formula & symmetry & theory & ion-clamped dielectric constant (r²SCAN) \\
\hline
Na9(N3)Cl8 & C2/m & r2SCAN & 2.40 \\
ilmenite-type TiSnO3 & - & r2SCAN & 5.75 \\